DFT results

r²SCAN+rVV10 run on Sb2Po2Te [C2/m] finished: magnetic moment per atom = 0.0 μB/atom
r²SCAN run on LiSi2N3(111) slab [Cc] (remark: may be polar) finished: surface energy σ = 2.5 J m⁻²